tetragonal CsPbClBr2 (P4/mmm) by PBE+D3 → ΔHf -1.8 eV per atom
rhombohedral Zr2CN (R-3m) by SCAN (remark: doubtful: it includes the strain energy of another functional's geometry) → ΔHf -1.6 eV per atom
orthorhombic In2Ga2SeTe3 (Fmm2) by MACE-MPA-0 (machine-learned potential) → ΔHf -0.4 eV per atom
orthorhombic BaC8 (Fddd) by rVV10 (remark: doubtful: it includes the strain energy of another functional's geometry) → ΔHf -0.2 eV per atom
tetragonal LuTaSe4 (P-4m2) by revPBE → ΔHf -0.8 eV per atom
orthorhombic ZrNbSiGe (Pmm2) by PET-OMat-S (machine-learned potential) → ΔHf -0.4 eV per atom
BiSb3Te6 (R-3m) by PBE+D3(BJ) → ΔHf -0.2 eV per atom
hexagonal Gd2Fe12P7 (P-6) by PBE+U → ΔHf -0.7 eV per atom